First-principles data

compound  symmetry  theory  theoretical band gap [eV]
Ag1 Cd2 Pt1  Pmmm, orthorhombic  PBEsol  0.00
ZrPbTeSe6  Cm  EV93  0.00